trigonal AlIn2NAs2 (P3m1) | PET-MAD-S 1.6 (machine-learned potential) (remark: without LO-TO splitting) | maximum zone-center phonon frequency (no LO-TO splitting) 690 cm⁻¹
orthorhombic gold silicide (Au3Si) (Cmmm) | WC | average DOS within approximately ±0.2 eV of the Fermi level 0.449 states/eV per atom | mean Fermi speed 7.091 10⁵ m/s
BaBeAsH (P3m1) | LDA | volume 17.4 Å^3/atom
tetragonal niobium titanium carbide (NbTiC) (P4/nmm) | PBEsol | ΔH_f -0.52 eV/atom
monoclinic Sr4P3N (Cm) | PET-OMAD-S (machine-learned potential) | G_H 13.22 GPa | VRH Young's modulus 34.40 GPa | highest Gamma-point phonon wavenumber of the calculated cell 988.6 cm⁻¹ | isotropic Poisson ratio (VRH) 0.301 | longitudinal sound velocity v_l (polycrystalline) 3.824 km/s | polycrystalline shear wave velocity 2.041 km/s
tetragonal intermetallic Sc3Cu2Al (P4/mmm), lattice fixed to that of Ti3Cu2Al | r²SCAN | mean distance to the closest neighbouring atom 2.685 Å | Sc-site bond length averaged over the 12 nearest neighbours 2.754 Å
ZnIn2ZrN4 (I-4) | PBEsol0 | elastic tensor component C33 191.7 GPa | elastic tensor component C44 79.45 GPa | isotropic Poisson ratio (VRH) 0.346 | longitudinal sound velocity v_l (polycrystalline) 5.965 km/s | polycrystalline shear wave velocity 2.892 km/s | elastic-constant Debye temperature T_D 399.4 K
rocksalt ZnTe (Fm-3m) | r²SCAN | ΔH_f -0.23 eV/atom; vs experimental value: ZnTe (F-43m): formation enthalpy = -119.3 kJ/mol, or -0.6182 eV/atom (298 K)
tetragonal gold indium aluminum selenide (AuIn4AlSe8) (P-42m) | DD-r2SCANH | calculated minimum vertical band gap 1.419 eV
tetragonal tantalum titanium silicide (TaTiSi) (I4/mmm) | mBEEF | average DOS within approximately ±0.2 eV of the Fermi level 0.543 states/eV per atom
tetragonal MgSeO4 (I-4), -0.75% (001) biaxial strain | HSE06 | calculated minimum vertical band gap 6.306 eV
orthorhombic francium potassium bromide (FrK3Br4) (Cmmm) | HISS+SOC | volume 40.3 Å^3/atom
trigonal yttrium aluminum silicide (YAlSi2) (P-3m1) | PBEsol (remark: doubtful) | average DOS within approximately ±0.2 eV of the Fermi level 0.279 states/eV per atom
tetragonal hafnium zirconium titanium oxide (HfZr2TiO8) (I-42m), -1% (001) biaxial strain | PBEsol | frequency of the lowest Γ-point optical mode (negative values denote imaginary frequencies) 104.2 cm⁻¹
tetragonal intermetallic PdPtSn4 (P4/mmm) | mBEEF | ΔH_f -0.53 eV/atom
monoclinic VNO (P21/c) | PBEsol (remark: without LO-TO splitting) | maximum zone-center phonon frequency (no LO-TO splitting) 785 cm⁻¹